Computed values

According to r2SCAN+U, AgCoAsO4 (space group I-4) has a computed Eg of 1.63 eV.
According to r2SCAN, Sr2Au3Ga4Ge (space group P-4m2) has a principal EFG component Vzz at the Sr site of 2.33 ×10²¹ V/m², a η of the EFG at Sr of 0.83, a magnitude of e²qQ/h at the Sr site of 17.2 MHz, a highest NQR transition frequency for Sr of 2.70 MHz, a principal EFG component Vzz at the Ge site of -11.8 ×10²¹ V/m² and a η of the EFG at Ge of 0.00.
At the HSE06 level, Tl3Cu2CrF9 (space group C2/m) shows a maximum magnitude of the atomic-sphere moment μ(Cr) of 2.43 μ_B and a maximum magnitude of the atomic-sphere moment μ(Cu) of 0.43 μ_B.
According to r2SCAN, ScHf3Al8 (space group R3m) has a V/N of 17.3 Å3/atom.
According to r2SCAN+rVV10, CsAgThS3 (space group Cmcm) has a V/N of 28.4 Å3/atom.
According to r2SCAN, pyrite-type RhO2 has a site-projected magnetic moment of Rh of 0.34 μ_B and a site-projected magnetic moment of O of 0.19 μ_B.
At the r2SCAN+rVV10 level, PbPaBr6 (space group R-3) shows a CBM effective mass of 3.20 m_0.
According to r2SCAN, Sr2NiIrAl4 (space group Amm2) has a Sr 4d contribution to N(EF) in states per eV per Sr atom of 0.48, a Ni 3d contribution to N(EF) in states per eV per Ni atom of 0.36, an Ir 5d contribution to N(EF) in states per eV per Ir atom of 0.43 and an Al 3p contribution to N(EF) in states per eV per Al atom of 0.40.
According to HSE06, tetragonal WO3 (space group P4/ncc) has a computed minimum direct energy gap of 2.37 eV, a computed band-gap energy (incl. SOC) of 2.33 eV and a computed spin-orbit-corrected direct band-gap energy of 2.33 eV. When WO3 (P21/c) is measured, the smallest direct gap is 3.5 eV (direct optical gap, photoelectrochemical). When WO3 (phase not stated) is measured, the band gap is 2.8 eV (orthorhombic).
At the r2SCAN+U level, InUCl6 (space group R-3) shows an electron DOS effective mass of 18 m_0, an effective density of states in the conduction band at room temperature of 2e+21 per cm³, an energy separation to the next conduction band of the same spin of 0.00 eV, a mh of 5.3 m_0, a density of states effective mass of holes of 6.0 m_0 and an effective density of states at the valence band edge at room temperature of 3.7e+20 per cm³.
At the r2SCAN+rVV10 level, Nd2Te3 (space group Pnma) shows an electron DOS effective mass of 0.38 m_0, an effective density of states in the conduction band at room temperature of 5.9e+18 per cm³, an energy difference between the first and second conduction bands of 0.63 eV, a mh of 0.59 m_0, a density of states effective mass of holes of 0.72 m_0 and an effective density of states at the valence band edge at room temperature of 1.5e+19 per cm³.
At the r2SCAN+rVV10 level, Cs3Na3MgI8 (space group R-3m) shows a 5p-projected electron count per Cs site in the occupied bands of 6.0, a normalized first moment of the occupied Cs 5p projected density of states about the VBM of -7.36 eV, a 5p-projected electron count per I site in the occupied bands of 5.7 and a normalized first moment of the occupied I 5p projected density of states about the VBM of -0.84 eV.
At the r2SCAN+rVV10 level, CsRb2LiO2 (space group Pnnm) shows a m*h,b of 3.4 m_0, an effective hole mass along the crystallographic c axis of 5.7 m_0 and a hole eff. mass (a direction) of 8.5 m_0.
At the r2SCAN+U+rVV10 level, CuPuBr5 (space group C2/c) shows a formation energy from the elements of -1.23 eV per atom.
According to r2SCAN+U, CaTiO(PO4) (space group C2/c) has a shear modulus G of 38.8 GPa, a Young's modulus of elasticity of 105 GPa, a transverse contraction ratio of 0.35, a calculated density of 3.51 g/cm³, a bulk modulus of 111 GPa and a universal anisotropy factor AU of 9.5.
According to r2SCAN, Ti3SnO (space group Pm-3m) has a Fermi-level density of states of 0.74 per eV per atom.